{"formula": "bare W(110) versus amorphous SiO2 with 4.1 OH per nm²", "case": "initial uptake of AlCl3 after the inhibitor (dimethylamino)trimethylsilane (100 Pa; a full layer wherever it stays), precursor at 10 Pa", "xc": "transition-state theory on rev-vdW-DF2//r²SCAN+rVV10 (no better than guessing on published processes)", "remark": "this method missed its lab check on sticking probabilities; first steps on ideal surfaces, not a film's selectivity; one patch of a glass that a learned potential made; the reference surface relaxed to a lower form; the slab has a lower form; this approach missed its lab check on selectivity; uptake on SiO2 may be too high; uptake on W(110) is rough", "log10 of the W(110)/SiO2 uptake rate ratio at 150 °C": 11.1, "log10 of the W(110)/SiO2 uptake rate ratio at 250 °C": 9.9}